Computed values

Cl⁻ + Cu(C<sub>2</sub>H<sub>4</sub>)⁺ ion-pair channel of gas-phase CuCl(C<sub>2</sub>H<sub>4</sub>) under electron impact / r2SCAN-D4//ωB97X-D3(BJ) (remark: not checked against measurements) / thermochemical threshold at 0 K: 7.86 eV
gas-phase reaction NiCp(NO) → Ni(NO) + Cp / PBE0-D3(BJ) (remark: not checked against measurements) / molar reaction enthalpy at 298 K: 404.5 kJ/mol / entropy change of the reaction at 298 K and 1 bar: 217 J/(mol K)